DFT results

formula; case; theory; static dielectric constant; observed
double perovskite Ba₂NbO₆Y; [111] axis strained by +1%, remaining dimensions unchanged; GGA-PBEsol; 90; unstrained Ba2NbO6Y (Fm-3m): static permittivity = 33 (at 1 MHz)